{"compound": "cubic Sc3ZnO", "space_group": "Pm-3m, no. 221", "method": "phonons alone in r²SCAN, at 300 K", "r2SCAN electron mean free path at room temperature, including any spin-orbit correction [nm]": 9.2, "phonon-limited electrical resistivity at room temperature [μΩ-cm]": 23.69}